Simulation summary

* BaCuO2 (Cmcm), transition: Néel: HSE06 fit to orders T_N^MF (HSE06, energy mapping) 42 K, θ_CW (HSE06, fit to magnetic configurations) 39 K
* La2Tc3O9 (P-3c1), transition: Néel: HSE06 fit to orders T_N^MF (HSE06, energy mapping) 1218 K, θ_CW (HSE06, fit to magnetic configurations) -1325 K, magnon bandwidth from HSE06 energy mapping 232 meV, spin-wave velocity (HSE06, total-energy mapping) 48.4 km/s
* thiospinel CoRh2S4 (Fd-3m), transition: Néel: HSE06 fit to orders T_N^MF (HSE06, energy mapping) 165 K, θ_CW (HSE06, fit to magnetic configurations) -165 K, magnon bandwidth from HSE06 energy mapping 29 meV, spin-wave velocity (HSE06, total-energy mapping) 13.7 km/s; vs expt.: Curie-Weiss temperature -400 K (spinel, Curie-Weiss range 450-800 K)
* YCu2O4 (C2/c), transition: Néel: HSE06 fit to orders (remark: from a doubtful fit) T_N^MF (HSE06, energy mapping) 16 K, θ_CW (HSE06, fit to magnetic configurations) 2 K, magnon bandwidth from HSE06 energy mapping 12 meV, spin-wave velocity (HSE06, total-energy mapping) 3.1 km/s